SiOCH, modeled as methylated amorphous SiO₂ with 2.8 Si-CH₃ and 1.4 OH per nm², reaction O-H* + Ru(EtCp)(NC4H4) → O-Ru(EtCp)* + pyrrole (Ru(EtCp)(NC4H4) = (ethylcyclopentadienyl)(pyrrolyl)ruthenium) at a full inhibitor layer of bis(dimethylamino)dimethylsilane (bound by SiMe2(NMe2)2 + H* → SiC4H12N* + C2H7N; 0.7 per nm²), cell footprint 1.45 nm², gas pressure set to 10 Pa | transition-state theory on HSE06-D3(BJ)//r2SCAN+rVV10 (remark: not checked against measurements; from a constrained structure, not a true saddle; one patch of a glass that a learned potential made; the slab may have a lower form; the true top may be higher; with estimated vibrations) | Arrhenius activation energy at 250 °C, relative to the adsorbed state 1.28 eV | log10 of the first-order rate constant for reaction of the adsorbed species, in s⁻¹, at 250 °C -0.5 | log10 of the rate constant of the reverse reaction in s⁻¹ at 250 °C 13.0 | log10 of the reactive sticking probability at 250 °C -13.5
amorphous Si3N4 with 4.3 NH2 and 4.3 NH per nm², reaction MoF6 → MoF5* + F* at a full inhibitor layer of acetic acid (bound by AcOH + NH2* → C2H3O2* + NH3; 4.3 per nm²), 1.16 nm² cell, gas at 10 Pa | transition-state theory on r2SCAN+rVV10 (remark: not checked against measurements; from a constrained structure, not a true saddle; its edge-sharing tetrahedra may be unusually reactive; one patch of a glass that a learned potential made; the slab has a lower form; with estimated vibrations) | Arrhenius activation energy at 400 °C, relative to the adsorbed state 0.31 eV | log10(ν / s⁻¹) of the reaction out of the adsorbed state at 400 °C 11.0 | log10 of the first-order rate constant for reaction of the adsorbed species, in s⁻¹, at 400 °C 8.7 | log10 of the rate constant of the reverse reaction in s⁻¹ at 400 °C 6.4 | log10 of the forward turnover frequency in s⁻¹ at 400 °C, neglecting the reverse reaction 0.9